Computed values

outward diffusion of Cl at the Si-terminated NbSi2(10-12) surface, 1.0 Cl atoms/nm², from its most stable site 2.15 to 4.3 Å deep to that up to 2.15 Å deep | r2SCAN+rVV10 on rescaled rev-vdW-DF2 geometries (remark: not checked against measurements; metastable, as a structure with a displaced host atom lies over 1 eV lower; the saddle leads to a state with a displaced host atom; not the effective barrier, as the route passes a lower minimum that would trap the atom) | transition-state energy relative to the initial state, excluding zero-point energy 0.42 eV
outward diffusion of F at the Co/Si-terminated CoSi2(110) surface, the most weakly bound atom of an adsorbed layer of 4.9 F atoms/nm² (4 per cell), with the others left on the surface, from its most stable site up to 2.15 Å deep to that on the surface | RPBE on rescaled rev-vdW-DF2 geometries (remark: not checked against measurements; metastable, as a structure with a displaced host atom lies over 1 eV lower; not the effective barrier, as the route passes a lower minimum that would trap the atom) | transition-state energy relative to the initial state, excluding zero-point energy 0.48 eV
upward diffusion of subsurface carbon at the Ni/Si-terminated (111) facet of NiSi, b < a < c, 1.3×10¹⁴ C atoms/cm², outward from the best site 2.15 to 4.3 Å down to the best site in the top 2.15 Å | r2SCAN+rVV10 on rescaled rev-vdW-DF2 geometries (remark: not checked against measurements; not the effective barrier, as the route passes a lower minimum that would trap the atom) | transition-state energy relative to the initial state, excluding zero-point energy 0.85 eV
inward diffusion of O at the W(110) surface, the most weakly bound atom of an adsorbed layer of 10.5 O atoms/nm² (6 per cell), with the others left on the surface, from its most stable site up to 2.15 Å deep to that 2.15 to 4.3 Å deep | rev-vdW-DF2 (remark: not checked against measurements; not the effective barrier, as the route passes a lower minimum that would trap the atom) | transition-state energy relative to the initial state, excluding zero-point energy 1.45 eV
inward diffusion of N at the Ir(100) surface, 1.7 N atoms/nm², from its most stable site up to 2.15 Å deep to that 2.15 to 4.3 Å deep | BEEF-vdW on rescaled rev-vdW-DF2 geometries (remark: not checked against measurements; the real surface reconstructs, unlike this one; the saddle leads to a state with a displaced host atom; not the effective barrier, as the route passes a lower minimum that would trap the atom) | transition-state energy relative to the initial state, excluding zero-point energy 2.36 eV
migration of the O atom from a deeper site toward the Si-terminated (110) surface of Mo3Si, initial state: most stable site 2.15–4.3 Å deep, final state: most stable subsurface site down to 2.15 Å, moving atom: the most weakly adsorbed of 7 O per cell (10.3 nm⁻²), others remain adsorbed | r2SCAN+rVV10 on rescaled rev-vdW-DF2 geometries (remark: not checked against measurements; not the effective barrier, as the route passes a lower minimum that would trap the atom) | transition-state energy relative to the initial state, excluding zero-point energy 0.38 eV
outward diffusion of Cl at the Mo/Si-terminated tetragonal MoSi2(110) surface, 1.9 Cl atoms/nm², from its most stable site 2.15 to 4.3 Å deep to that on the surface | BEEF-vdW on rescaled rev-vdW-DF2 geometries (remark: not checked against measurements; metastable, as a structure with a displaced host atom lies over 1 eV lower; a lower route may have been missed; the saddle leads to a state with a displaced host atom; not the effective barrier, as the route passes a lower minimum that would trap the atom) | transition-state energy relative to the initial state, excluding zero-point energy 0.18 eV
F diffusion toward the bulk at the Si/Ti-terminated (131) face of TiSi2 in the C54 phase, axes a < b < c, the most weakly bound atom of an adsorbed layer of 9.5 F atoms/nm² (7 per cell), with the others left on the surface, from its most stable site up to 2.15 Å deep to that 2.15 to 4.3 Å deep | r2SCAN+rVV10 on rescaled rev-vdW-DF2 geometries (remark: not checked against measurements; metastable, as a structure with a displaced host atom lies over 1 eV lower; the saddle leads to a state with a displaced host atom; not the effective barrier, as the route passes a lower minimum that would trap the atom) | transition-state energy relative to the initial state, excluding zero-point energy 1.03 eV